Computed values

r²SCAN+rVV10 predicts that the reaction Si-C + NH3 → Si-NH2 + H-C of one molecule with one Si-C bond in H-containing amorphous SiOCN (11 at.% H, simulated as Si$_{40}$O$_{40}$N$_{18}$C$_{10}$H$_{14}$) (at one 1.89 Å bond picked for a low transition state, with the attacked Si bonded to 2 O, 1 N and 1 C, and the leaving C to 2 H and 2 Si at angles of 101°, 111° and 118° to the bond, at the transition state) (remark: the glass is a bond-switching model) has a net Bader charge of the silicon atom under attack of 3.14 e, a Bader effective charge of the departing C atom of -1.22 e, an atoms-in-molecules (AIM) net charge of the molecule's nitrogen of -1.50 e and a net atomic charge of the transferred H from Bader analysis of 0.52 e.
r²SCAN+rVV10 predicts that the reaction Si-C + H2 → Si-H + H-C of one molecule with one Si-C bond in hydrogenated amorphous silicon-carbon alloy (a-SiC:H) with 42 at.% H (model composition Si$_{40}$C$_{44}$H$_{60}$) (at one 1.94 Å bond picked for a low transition state, with the attacked Si bonded to 3 C and 1 Si, and the leaving C to 1 H and 3 Si at angles of 105°, 111° and 112° to the bond, with the molecule beside it, before it reacts) (remark: the glass is a bond-switching model) has a net Bader charge of the silicon atom under attack of 2.34 e, a Bader effective charge of the departing C atom of -2.01 e, a QTAIM charge of the molecule's attacking H atom of -0.04 e and a net atomic charge of the transferred H from Bader analysis of 0.01 e.
r²SCAN+rVV10 gives the reaction Si-H + H2O → Si-OH + H2 of one molecule with one Si-H bond in hydrogenated amorphous silicon carbon nitride (SiCN:H) with 39 at.% H (model composition Si$_{36}$N$_{22}$C$_{28}$H$_{54}$) (at one 1.49 Å bond picked as typical, with the attacked Si bonded to 1 H, 1 N and 2 C, and the leaving H to 1 Si, in the product) (remark: the glass is a bond-switching model) a net Bader charge of the silicon atom under attack of 2.95 e and an atoms-in-molecules (AIM) net charge of the molecule's oxygen of -1.46 e.
r²SCAN+rVV10 predicts that the reaction Si-CH3 + NH3 → Si-NH2 + CH4 of one molecule with one Si-CH3 bond in organosilicate glass (SiCOH) with one methyl group to three Si (modelled as Si30C10O55H30) (at one 1.83 Å bond picked as typical, with the attacked Si bonded to 3 O and 1 C, and the leaving C to 3 H and 1 Si at angles of 108°, 112° and 113° to the bond, in the product) (remark: the glass is a bond-switching model) has a net Bader charge of the silicon atom under attack of 3.23 e and an atoms-in-molecules (AIM) net charge of the molecule's nitrogen of -1.62 e.
r²SCAN+rVV10 predicts that the reaction Si-N + H2O → Si-OH + H-N of one molecule with one Si-N bond in a-SiN:H ([H] = 20 at.%, cell composition Si$_{44}$N$_{62}$H$_{26}$) (single representative site, originally r(Si–N) = 1.76 Å, 4 N on the target Si, 3 Si on the leaving N, angles to the bond 120°/122°, molecule alongside prior to reaction) (remark: the glass is a bond-switching model) has a net Bader charge of the silicon atom under attack of 3.08 e, a Bader effective charge of the departing N atom of -2.29 e, an atoms-in-molecules (AIM) net charge of the molecule's oxygen of -1.33 e and a net atomic charge of the transferred H from Bader analysis of 0.64 e.
r²SCAN+rVV10 predicts that the reaction Si-O + H2O → Si-OH + H-O of one molecule with one Si-O bond in amorphous organosilicate dielectric (SiCOH) averaging 0.67 methyl groups per silicon atom (simulated as Si$_{27}$C$_{18}$O$_{45}$H$_{54}$) (in the cleavage product of an individual 1.63 Å Si–O bond chosen for a low-lying transition state, target Si bearing 4 O, departing O shared by 2 Si, bridging angle 126°) (remark: the glass is a bond-switching model) has a net Bader charge of the silicon atom under attack of 3.26 e, a Bader effective charge of the departing O atom of -1.45 e, an atoms-in-molecules (AIM) net charge of the molecule's oxygen of -1.47 e and a net atomic charge of the transferred H from Bader analysis of 0.64 e.
r²SCAN+rVV10 predicts that the reaction Si-F + H2O → Si-OH + HF of one molecule with one Si-F bond in 7 at.% F-doped silica glass (SiOF) modeled as Si$_{36}$F$_8$O$_{68}$ (at one 1.58 Å bond picked as typical, with the attacked Si bonded to F at 1.58, O at 1.60, O at 1.60 and O at 1.63 Å, and the leaving F to 1 Si, with the molecule beside it, before it reacts) (remark: the glass is a bond-switching model) has a net Bader charge of the silicon atom under attack of 3.27 e, a Bader effective charge of the departing F atom of -0.84 e, an atoms-in-molecules (AIM) net charge of the molecule's oxygen of -1.25 e and a net atomic charge of the transferred H from Bader analysis of 0.62 e.
r²SCAN+rVV10 gives the reaction Si-C + H2O → Si-OH + H-C of one molecule with one Si-C bond in Si$_{32}$C$_{16}$O$_{48}$H$_{32}$ supercell representing OSG (SiCOH) with one CH$_2$ bridge per three oxygen bridges (TS structure, single representative site, starting from Si-C length 1.86 Å, attacked Si coordination 2 O + 2 C, leaving C coordination 2 H + 2 Si, angles at C of 108, 110 and 118 deg to the bond) (remark: the glass is a bond-switching model) a net Bader charge of the silicon atom under attack of 3.05 e, a Bader effective charge of the departing C atom of -1.27 e, an atoms-in-molecules (AIM) net charge of the molecule's oxygen of -1.33 e and a net atomic charge of the transferred H from Bader analysis of 0.40 e.
r²SCAN+rVV10 predicts that the reaction Si-O + HF → Si-F + H-O of one molecule with one Si-O bond in densified amorphous SiO$_2$ network (at one 1.64 Å bond picked for a low product, with the attacked Si bonded to 4 O, and the leaving O to 2 Si at an angle of 123° to the bond, at the transition state) (remark: the glass is a bond-switching model; a higher saddle may lie on the way) has a net Bader charge of the silicon atom under attack of 3.27 e, a Bader effective charge of the departing O atom of -1.57 e, an atoms-in-molecules (AIM) net charge of the molecule's fluorine of -0.80 e and a net atomic charge of the transferred H from Bader analysis of 0.70 e.
r²SCAN+rVV10 gives the reaction Si-H + HF → Si-F + H2 of one molecule with one Si-H bond in hydrogenated amorphous silicon carbon nitride (SiCN:H) with 21 at.% H (model composition Si$_{46}$N$_{32}$C$_{26}$H$_{28}$) (at one 1.47 Å bond picked for a low transition state, with the attacked Si bonded to 1 H, 2 N and 1 C, and the leaving H to 1 Si, at the transition state) (remark: the glass is a bond-switching model; other bonds change too; the highest of 3 saddles; the H passes by way of another atom; a higher saddle may lie on the way) a net Bader charge of the silicon atom under attack of 2.86 e, a Bader effective charge of the departing H atom of -0.45 e, an atoms-in-molecules (AIM) net charge of the molecule's fluorine of -0.82 e and a net atomic charge of the transferred H from Bader analysis of 0.39 e.